DFT results

* the reaction CH2C(C)CH2* → CH2CCH2* + C* on Al-terminated θ-CuAl2(001): optB88-vdW//rev-vdW-DF2 (remark: the same calculation in rev-vdW-DF2 missed its lab check; the surface itself rearranges; the saddle has no imaginary mode on a rigid slab; a much lower path may exist) activation energy from the adsorbed reactant 1.90 eV
* bond scission of adsorbed CH3N that gives CH2N* and H* on molybdenum (111): optB88-vdW//rev-vdW-DF2 (remark: the same calculation in rev-vdW-DF2 missed its lab check) activation energy from the adsorbed reactant 0.52 eV
* reaction Ru(cymene)(chd)* → Ru(cyclo[C(CH(CH3)2)CHCHC(CH2)CHCH])(chd)* + H* on Ru(0001), chd: 1,3-cyclohexadiene, cymene: p-cymene: optB88-vdW//rev-vdW-DF2 (remark: the same calculation in rev-vdW-DF2 missed its lab check) activation energy from the adsorbed reactant 0.42 eV, transition-state energy relative to the gas-phase reactant -1.34 eV
* reaction IrCp(CO)2* → IrCp(CO)* + CO* on Ir(111): rev-vdW-DF2 (remark: this method missed its lab check) activation energy from the adsorbed reactant 0.32 eV, transition-state energy relative to the gas-phase reactant -3.23 eV
* bond scission of adsorbed CH2CCHCH that gives CHCHCCH* and H* on rhodium (111): rev-vdW-DF2 (remark: this method missed its lab check) activation energy from the adsorbed reactant 0.53 eV
* the reaction CHC* → C2* + H* on Si-terminated tetragonal MoSi2(112): optB88-vdW//rev-vdW-DF2 (remark: the same calculation in rev-vdW-DF2 missed its lab check) activation energy from the adsorbed reactant 2.03 eV
* reaction Ni(iPr-amd)2* → Ni(iPr-amd)* + iPr-amd* on Si-terminated NiSi2(111), iPr-amd: N,N'-diisopropylacetamidinate: optB88-vdW//rev-vdW-DF2 (remark: the same calculation in rev-vdW-DF2 missed its lab check; the path may rise further; only an estimate, as no saddle converged) activation energy from the adsorbed reactant 1.70 eV, transition-state energy relative to the gas-phase reactant -1.69 eV